DFT results

When ScZnInO4 (R3m) (+1% biaxial strain in the (0001) plane) is calculated with PBE, the energy relative to the unstrained cell is 2.193 meV/atom and the mean in-plane stress, positive in tension is 2.843 GPa.
When trigonal MgZnO2 (P3m1, trigonal) (biaxially strained by -2.25% in the (0001) plane, cell otherwise fixed) is calculated with rigid-ion Morse (force field), the energy relative to the unstrained cell is 12.62 meV/atom and the mean in-plane stress, positive in tension is -7.989 GPa.
We ran LDA on InGaPSb (P3m1) (-1.2% biaxial strain in the (0001) plane) and found that its energy relative to the unstrained cell is 3.443 meV/atom and its mean in-plane stress, positive in tension is -1.777 GPa.
We ran PBEsol on Ti4AlN3 (P63/mmc) (+1.5% uniaxial strain along [0001]) and found that its energy relative to the unstrained cell is 2.408 meV/atom and its uniaxial stress, positive in tension is 5.089 GPa.
When a free-standing 2D crystal of TiSTe (uniaxially strained by +3% along a shortest lattice vector) is calculated with PET-OMat-S (machine-learned potential), the energy relative to the unstrained cell is 4.388 meV/atom and the uniaxial stress, positive in tension is 1.267 N/m.
We ran PBE+D3(BJ) on TaW2MoSe8 (Pmm2) (+1% biaxial strain in the (010) plane) and found that its energy relative to the unstrained cell is 2.697 meV/atom and its mean in-plane stress, positive in tension is 2.164 GPa.
When monoclinic TaPt3S6Se2 (P2/m, monoclinic) (+1% equibiaxial strain in (100)) is calculated with PBE+D3(BJ), the energy relative to the unstrained cell is 1.573 meV/atom and the mean in-plane stress, positive in tension is 1.469 GPa.
We ran PBE+D3 on tetragonal In3GaP4 (P-4m2, tetragonal) (+1.6% equibiaxial strain in (001)) and found that its energy relative to the unstrained cell is 3.266 meV/atom and its mean in-plane stress, positive in tension is 1.421 GPa.
We ran PET-MAD-S 1.6+D3(BJ) (machine-learned potential) on tetragonal Sr2H2ClBr (P4mm, tetragonal) (under uniaxial strain of +1.6% in the [100] direction, other dimensions fixed) and found that its energy relative to the unstrained cell is 1.211 meV/atom and its uniaxial stress, positive in tension is 1.187 GPa.
When Zn5Se2Te3 (I-4m2) (+3% uniaxial strain along [001], other dimensions held) is calculated with PBE, the energy relative to the unstrained cell is 4.568 meV/atom and the uniaxial stress, positive in tension is 1.944 GPa.
We ran EDIP (force field) on 8H-silicon carbide (uniaxial strain ∥ [0001]: -1.5%) and found that its energy relative to the unstrained cell is 2.995 meV/atom and its uniaxial stress, positive in tension is -6.171 GPa.
We ran MACE-MPA-0 (machine-learned potential) on ScInGa2N4 (Pm) (+1.5% uniaxial strain along [100]) and found that its energy relative to the unstrained cell is 1.652 meV/atom and its uniaxial stress, positive in tension is 2.667 GPa.